First-principles data

An ordered monolayer of the alkyne C20H38 (R-C≡CH → RCC* + ½ H2, R = octadecyl) on clean Cu(100) single-crystal surface (4.51 molecules per nm², 2 per cell) was studied in rev-vdW-DF2, where its number of gauche defects in the chains equals 0 per cell, its mean molecule–substrate bond count equals 6 per molecule and its mean bond length between adsorbate C and surface Cu equals 2.16 Å.